Calculated properties

With harmonic transition-state theory on rev-vdW-DF2, we obtain for HN(CH3)2* dissociation to N(CH3)2* + H* at the (321) surface of molybdenum (remark: this method missed its lab check on barriers) a log10(kf/s⁻¹) at 200 °C of 7.5, a log10(kf/s⁻¹) at 300 °C of 8.4, a log10(kf/s⁻¹) at 400 °C of 9.0, a log10(k_rev/s⁻¹) at 300 °C, per site at unit coverages of -3.1 and a log₁₀ of the surface reaction probability per collision from the gas phase at 300 °C of 0.0.

Calculations on the reaction CH2OH* → CH2* + OH* on Ru(10-15) with harmonic transition-state theory on optB88-vdW//rev-vdW-DF2 (remark: the same calculation in rev-vdW-DF2 missed its lab check on barriers) yield a log10(kf/s⁻¹) at 200 °C of 8.8, a log10(kf/s⁻¹) at 300 °C of 9.6, a log10(kf/s⁻¹) at 400 °C of 10.2 and a log10(k_rev/s⁻¹) at 300 °C, per site at unit coverages of 0.1.